DFT results

Crystal	Symmetry	System	Theory	Remark	Result
Mg₂Cu₃Ge	No. 194	Cd_Mg defect, 1/12 substitution	HSE06	-	density of states within about 0.4 eV of the Fermi level 0.170 states/eV per atom
Ge3N4	-	(0001) film, about 8 Å thick, with As for the outermost N	HSEsol	-	theoretical smallest direct gap 2.083 eV
(100) ordered Mg₀.₅Zn₀.₅Te surface	No. 33	thickness t = 11.4 Å	r²SCAN+D3(BJ)+SOC	-	electron affinity 3.1 eV
AgAs2	P21/c	(001) surface, 11.6 Å film	HSE06	-	theoretical band gap 0.4 eV
theta-Al₂Cu	No. 140	-	r²SCAN+D3(BJ)	-	density of states within about 0.4 eV of the Fermi level 0.315 states/eV per atom
Cr₂Hf₂WC₅	No. 166	vanadium incorporated on the W sublattice, 1/4 substitution	SevenNet-0 (machine-learned potential)	-	substitution energy -1.2 eV
(110) Mn₃Co₅Ni₂ surface	No. 123	thickness t = 3.4 Å	r²SCAN	not the ground state	density of states within about 0.2 eV of the Fermi level 0.610 states/eV per atom; spin polarisation near the Fermi level -63.75 %; largest spin moment on one atom 3.964 μB
Ti2NbMo5	I4/mmm	neutral Mo vacancy (next to 2 Mo, 2 Nb and 4 Ti), 32-atom cell	SOGGA11	-	density of states within about 0.4 eV of the Fermi level 1.029 states/eV per atom
Cd5SSe4	I-4	(100) surface, 19.1 Å film	HSE06	-	mean distance to the nearest neighbour 2.560 Å; distance between the film's outermost nuclei 19.02 Å; shortest distance between two atoms 2.370 Å
SnLa2PbO6	R3	-	MACE-MPA-0+D3(BJ) (machine-learned potential)	-	shear modulus (Hill average) 33.18 GPa; Young's modulus (Hill average) 87.06 GPa; elastic constant C11 176.0 GPa; elastic constant C12 92.02 GPa; elastic constant C13 53.83 GPa; elastic constant C33 65.05 GPa
In₂Ga₅P₃Sb₄	No. 160	Ge_Sb defect (site 1 of 4), 8.33% Ge-doped	r²SCAN	-	lattice constant a 4.195 Å; lattice constant c 72.48 Å; mean distance from the doped site to its 4 nearest neighbours 2.439 Å; change in volume per atom -1.357 %
Sr₂Ag₄ZnSn₃	No. 21	La_Sr defect, 1/6 substitution	PBEsol	-	substitution energy -0.4 eV